{"formula": "wurtzite zinc(II) oxide", "sg": "P6₃mc, no. 186", "case": "interstitial Fe atom, net charge: +2, number of unpaired electrons: 4", "xc": "GGA-PBEsol", "remark": "sensitive to a small gap between the defect's levels", "spring constant for stretching between iron and the closest oxygen atom [eV/Å²]": 12.8, "radial force constant kr between Fe and each of the 2nd to 3rd closest neighbouring O atoms [eV/Å²]": 0.8, "Fe–O stretching force constant for the 4th to 5th nearest O atoms [eV/Å²]": 1.1, "spring constant for stretching between iron and the closest zinc atom [eV/Å²]": 5.5, "radial force constant kr between Fe and each of the 2nd to 3rd closest neighbouring Zn atoms [eV/Å²]": 3.7}